Calculated properties

At the HSE06 level, CoRhNiAg (Cmm2, no. 35) (lattice fixed to that of RuRhNiAg) shows a theoretical band gap of 0.00 eV.

At the r2SCANh level, Y3LuS4Te2 (P1, no. 1) (Cm-type ordering) shows a theoretical band gap of 2.71 eV.

At the r2SCAN level, Ag2HgGeSOTe2 (P1, no. 1) (-1% (001) biaxial strain) (remark: doubtful: it relaxed to a cell whose proportions differ from the given one's by over 8%) shows a theoretical band gap of 0.12 eV.

According to HSE06, Pd2Sn3 (P63/mmc) (-4.5% biaxial strain in the (10-10) plane) has a theoretical band gap of 0.00 eV.

According to DD-r2SCANH, Ac2HfN2S2 (I4/mmm) (-1.5% uniaxial strain along [001]) has a theoretical band gap of 2.11 eV.

According to HISS, ZrTi5Ga2O2 (Amm2) (on the lattice of Hf5ZrGa2O2) has a theoretical band gap of 0.00 eV.

According to r2SCAN, K2CeCu2S4 (C2/m) has a theoretical band gap of 0.34 eV.

According to rev-vdW-DF2, ZrNiAs (Cmcm, no. 63) has a theoretical band gap of 0.00 eV.